Simulation summary

At the SG4 level, Ga2SeSTe (Cc) shows an aggregate compressional wave velocity VP of 3.200 km/s, a transverse sound velocity vt of the polycrystalline aggregate of 1.948 km/s and a ΘD (elastic) of 215.3 K. At the PET-OMAD-S (machine-learned potential) level, monoclinic Sn6Se3S2 (C2/m) shows a mean atomic volume of 25.1 Å³/atom. At the r2SCAN meta-GGA level, orthorhombic W2Ru2Cu3Ni (Fmmm) shows a mean atomic volume of 13.0 Å³/atom. According to vdW-DF2, neutral interstitial calcium in tetragonal Ca2ZnSn (P4/mmm) (32-atom supercell, referenced to the pure elements) (remark: doubtful: it includes the strain energy of another functional's geometry) has a formation energy E_f of 2.12 eV. According to MACE-MPA-0 (machine-learned potential), a 2D sheet of monoclinic ZrSnS2Se2 (Cm) (1L) (remark: doubtful: it includes the strain energy of another functional's geometry) has an enthalpy of formation of -0.85 eV/atom. According to PET-OMAD-S (machine-learned potential), rhombohedral Pt4As7N (R3) has an enthalpy of formation of -0.28 eV/atom. At the PBEsol+DMFT level, the (110) surface of Cr2Rh3Zn (P4/mmm) (6.3 Å film) shows a largest lasting magnetic moment of any d shell in the paramagnetic regime of 3.842 Bohr magnetons and a maximum short-time (τ = 0) d-shell moment of 4.019 Bohr magnetons. According to GGA-PBEsol, a neutral vacancy on the cadmium sublattice (site 1 of 3) in monoclinic Cd3Zn4O7 (Cm) (calculated in a cell of 28 atoms) (remark: doubtful: the moment doesn't fit the electron count, so bands are partly filled on this k-mesh) has a net magnetic moment of the simulation cell (spin only) of 1.75 Bohr magnetons and a largest atomic spin magnetic moment of 0.307 Bohr magnetons. According to DFT-LDA, Sb2Te3Se2 (Cm) (remark: doubtful: the cell and its end members may not have kept one structure) has a ΔH_mix relative to Sb2Te5 (C2/m) and Sb2Se5 (C2/m) of 18.10 meV/atom. At the OFR2 level, a substitutional germanium impurity at the platinum site in hexagonal Pt2Si3 (P6_3/mmc) (substitution level 1/12) shows a N(E) within ~0.4 eV of EF of 0.280 states/eV per atom. At the r²SCAN+D3(BJ)-ATM level, a substitutional sulfur impurity at the oxygen site (next to 1 Te) in rhombohedral Bi6TeO12 (R-3) (substitution level 1/24) shows a ΔE_sub of 2.49 eV. At the DFT-LDA level, a substitutional scandium impurity at the zirconium site (site 2 of 4) in rhombohedral Zr4V3N7 (R3m) (dopant: Sc, 25%) shows a N(E) within ~0.4 eV of EF of 0.529 states/eV per atom. According to vdW-DF-cx, a neutral vacancy on the palladium sublattice in tetragonal CaPdAlSi2 (I-4m2) (45-atom supercell, referenced to the pure elements) (remark: doubtful: it includes the strain energy of another functional's geometry) has a formation energy E_f of 2.28 eV. According to WC, the (110) face of tetragonal Ga2GeTe (I-42d) (8.4 Å thick) has an IP of 4.58 eV. According to PET-MAD-S 1.6 (machine-learned potential), orthorhombic TiIrGe (Pnma) has an enthalpy of formation of -0.78 eV/atom. At the BEEF-vdW level, a neutral vacancy on the cadmium sublattice (site 4 of 4) in trigonal Cd4Zn2S5Se (P3m1) (calculated in a cell of 36 atoms) (remark: doubtful: the moment doesn't fit the electron count, so bands are partly filled on this k-mesh) shows a net magnetic moment of the simulation cell (spin only) of 1.111 Bohr magnetons and a largest atomic spin magnetic moment of 0.147 Bohr magnetons. According to r2SCAN meta-GGA, a substitutional cobalt impurity at the rhodium site in trigonal Ti3IrRhIn3 (P3) (substitution level 1/6) has a N(E) within ~0.4 eV of EF of 0.530 states/eV per atom. At the HSE06 hybrid DFT level, monoclinic InAl2Sb3 (Cc) shows a computed minimum direct energy gap of 1.583 eV. Experiment gives NiSi (Pnma) a work function of 4.82 eV. According to r2SCAN meta-GGA, the (001) face of MnP-type NiSi (8.3 Å thick) has a workfunction of 4.46 eV. According to HLE17, the (110) face of monoclinic ordered SnSe0.25Te0.75 (P2/c) (11.1 Å thick) has an electron affinity χ of 4.32 eV. According to r2SCAN meta-GGA, Fe substituting for Cu (site 3 of 6) in AgCu2 (Cm) (1 in 24) has a ΔE_sub of 0.80 eV. According to DFT-LDA, a neutral O vacancy (site 4 of 4) in HZn2BO4 (P21) (32-atom cell, from the pure elements) (remark: doubtful: it includes the strain energy of another functional's geometry) has a formation energy E_f of 5.50 eV. According to r2SCAN meta-GGA, monoclinic Pt8AgPd3Ge4 (Cm) has a crystallographic density Dx of 15.33 g/cm^3, a mean nearest-neighbour (NN) spacing of 2.477 Å, a lattice constant a of 7.997 Å, a b of 7.909 Å, a c of 7.806 Å and an angle β between the conventional lattice vectors a and c of 91.53 degrees. According to HSE06 hybrid DFT, cubic Ti6Ga2O (Fm-3m) (remark: doubtful) has a hole effective mass (harmonic mean over directions) of 1.092 m₀. At the GGA-PBEsol level, a substitutional europium impurity at the barium site (10-fold site) in monoclinic BaHBr2 (P2/m) (substitution level 1/8) shows a lattice constant a of 5.327 Å, a b of 5.374 Å, a c of 7.597 Å, an average distance from the dopant site to its 10 nearest neighbors of 3.264 Å and a relative change in mean atomic volume of -1.745 %. At the HLE16 level, a 2D sheet of rhombohedral ZrSeHI (R3m) (1L) (remark: doubtful) shows an IP of 6.05 eV. According to HSE06 hybrid DFT, the (110) surface of Ti3MoNi2 (P4/mmm) (4.4 Å film) (remark: doubtful: it includes the strain energy of another functional's geometry) has an E_surf of 2.06 J/m². At the PET-OMat-S+D3(BJ) (machine-learned potential) level, a substitutional lead impurity at the scandium site in monoclinic ordered Sc0.25Ga0.5Al0.25N (Pm) (substitution level 1/4) shows a ΔE_sub of 5.68 eV. According to r2SCAN meta-GGA, tetragonal ordered ScHf0.5Zr2.5N4 (I4/mmm) has a N(E) within ~0.4 eV of EF of 0.293 states/eV per atom and a ΔH_mix relative to ScZr3N4 (Pm-3m) and ScHf3N4 (Pm-3m) of -2.613 meV/atom. At the r²SCAN+D3(BJ) level, a neutral vacancy on the gallium sublattice (next to 7 Rh and 1 Ru) in trigonal RuRh2Ga3 (P-3m1) (36-atom supercell, referenced to the pure elements) (remark: doubtful: it includes the strain energy of another functional's geometry) shows a formation energy E_f of 2.49 eV. According to r²SCAN+D3(BJ), a 2D sheet of monoclinic Pt3TeS2Se3 (Cm) (3-layer slab) has a cleavage energy Ecl of 0.47 J/m². According to r2SCAN meta-GGA, neutral interstitial gallium in monoclinic ordered In0.6Ga0.4Sb (Cm) (30-atom supercell, referenced to the pure elements) has a formation energy E_f of 1.78 eV.